{"compound": "Co8Mn3FeGa4", "space_group": "Pm-3m", "method": "WC", "electronic density of states near the Fermi level (within about 0.4 eV) [states/eV per atom]": 0.595, "near-E_F spin polarization [%]": 51.85, "highest spin magnetic moment among all atomic sites [μB]": 2.659}